Crystal, Case, Functional, Remark, Result
Sb in place of one Si atom in the top plane of the Si-terminated C54-TiSi2(111) surface, axes a < b < c, rev-vdW-DF2, the clean surface is partly reconstructed, height h of Sb above the top atoms of the bare surface 0.56 angstrom; displacement Δr of Sb from its nominal lattice site 0.68 angstrom; distance between Sb and the closest Ti atom 2.79 angstrom; distance between Sb and the closest Si atom 2.83 angstrom; Bader charge on Sb -0.38 e; maximum host-atom displacement 0.17 angstrom
Sb substituting for one Ir atom in the first layer of the Ir(100) surface, -, rev-vdW-DF2, "the real surface reconstructs, unlike this one", height h of Sb above the top atoms of the bare surface 0.57 angstrom; displacement Δr of Sb from its nominal lattice site 0.57 angstrom; distance between Sb and the closest Ir atom 2.82 angstrom; Bader charge on Sb 0.59 e; maximum host-atom displacement 0.04 angstrom
Sb in place of one Cu atom 2.1 Å below the Cu(111) surface, -, rev-vdW-DF2, -, height h of Sb above the top atoms of the bare surface -1.98 angstrom; displacement Δr of Sb from its nominal lattice site 0.08 angstrom; distance between Sb and the closest Cu atom 2.61 angstrom; Bader charge on Sb 0.20 e; maximum host-atom displacement 0.26 angstrom
Sb substituting for one Rh atom at a depth of 2.2 Å in Rh(111), -, rev-vdW-DF2, -, height h of Sb above the top atoms of the bare surface -2.08 angstrom; displacement Δr of Sb from its nominal lattice site 0.07 angstrom; distance between Sb and the closest Rh atom 2.69 angstrom; Bader charge on Sb 0.84 e; maximum host-atom displacement 0.10 angstrom
Sb in place of one Si atom in the top plane of the Si-terminated NbSi2(10-12) surface, -, rev-vdW-DF2, -, height h of Sb above the top atoms of the bare surface 0.44 angstrom; displacement Δr of Sb from its nominal lattice site 0.44 angstrom; distance between Sb and the closest Si atom 2.80 angstrom; distance between Sb and the closest Nb atom 2.86 angstrom; Bader charge on Sb -0.31 e; maximum host-atom displacement 0.04 angstrom
Sb substituting for one Mo atom in the first layer of the Mo(110) surface, -, rev-vdW-DF2, -, height h of Sb above the top atoms of the bare surface 0.54 angstrom; displacement Δr of Sb from its nominal lattice site 0.54 angstrom; distance between Sb and the closest Mo atom 2.86 angstrom; Bader charge on Sb -0.41 e; maximum host-atom displacement 0.10 angstrom
Sb in place of one Si atom in the top plane of the Si-terminated Mo3Si(110) surface, -, rev-vdW-DF2, -, height h of Sb above the top atoms of the bare surface 0.47 angstrom; displacement Δr of Sb from its nominal lattice site 0.48 angstrom; distance between Sb and the closest Mo atom 2.83 angstrom; Bader charge on Sb -0.35 e; maximum host-atom displacement 0.11 angstrom